Simulation summary

At the DFT-HSE06 level, cubic KNa₂Sb (Fm-3m) shows a computed E_g^dir of 1.50 eV. When KNa2Sb (Fm-3m) is measured, the band gap is 1.0 eV (cubic, AlCu2Mn type, p-type).
At the r²SCAN, of the electrons alone, at long wavelengths level, alpha-aluminum oxide shows a refractive index of 1.749 and a Δn of 0.009. When it is measured, the refractive index is 1.755 (sapphire, at 1000 nm) and the size of the birefringence is 0.008 (sapphire, single crystal, at 1053 nm).
According to r²SCAN+rVV10, tetragonal LiMnBi (P4/nmm) has a calculated density of 6.31 g cm⁻³, an energy relative to competing phases of 48 meV atom⁻¹ and a cohesive energy (E_coh) of 2.83 eV atom⁻¹.
At the r²SCAN+D4 with independent particles and r²SCAN+D4's gap level, LiLuC (Pnma) shows an electronic contribution to the relative permittivity at the independent-particle level of 10.59 and a polarization anisotropy of the absorption onset of 0.13 eV.
According to DFT-PBEsol, orthorhombic ThNiCH (Pmmm) has a calculated density of 10.13 g cm⁻³ and a DOS at E_F of 0.47 per eV per atom.
According to DFT-r2SCAN, NaCl-type yttrium bismuthide has a calculated density of 7.83 g cm⁻³, an energy relative to competing phases of -295 meV atom⁻¹, a cohesive energy (E_coh) of 4.33 eV atom⁻¹ and a DOS at E_F of 0.11 per eV per atom.
According to r²SCAN+rVV10, tetragonal KHgCl (P4/nmm) has a magnetic moment per atom of 0.00 μB per atom.
According to r²SCAN+rVV10, monoclinic Be₂AlF₇ (P2₁) (remark: without LO-TO splitting) has a highest phonon wavenumber at q = 0 (without LO–TO splitting) of 965 cm⁻¹.